According to LC-ωPBE-D3(BJ)/SMD//B3LYP-D4 with no outer waters, the aqueous conversion of [Cd(C6H5O7)(H2O)5]⁻ (capped trigonal prismatic, singlet, ligand bound by 1 alcohol OH and 1 carboxyl O, protonated at coordinated alcohol O) to [Cd(C6H5O7)(H2O)3]⁻ (octahedral, singlet, ligand bound by 1 alcohol OH and 2 carboxyl O, protonated at coordinated alcohol O) (balanced by liquid water; ligand, in any protonation state: citrate) (remark: not checked against measurements) has a standard Gibbs energy change at 25 °C of -25.4 kJ/mol.
At the ωB97M-V/SMD//B3LYP-D4 with no outer waters level, the aqueous conversion of [Hf(OH)5(H2O)]⁻ (octahedral, singlet) to [Hf(OH)5(H2O)2]⁻ (pentagonal bipyramidal, singlet) (balanced by liquid water) (remark: not checked against measurements) shows a standard Gibbs energy change at 25 °C of 31.8 kJ/mol.
At the LC-ωPBE-D3(BJ)/SMD//B3LYP-D4 with no outer waters level, the aqueous conversion of [TaF4(OH)(H2O)] (octahedral, singlet) to [TaF4(OH)(H2O)2] (capped trigonal prismatic, singlet) (balanced by liquid water) (remark: not checked against measurements) shows a standard Gibbs energy change at 25 °C of 32.4 kJ/mol.
At the ωB97M-V/SMD//B3LYP-D4 with no outer waters level, the aqueous conversion of [NiCl(OH)(H2O)4] (octahedral, triplet) to [NiCl(OH)(H2O)3] (square pyramidal, triplet) (balanced by liquid water) (remark: not checked against measurements) shows a standard Gibbs energy change at 25 °C of 12.9 kJ/mol.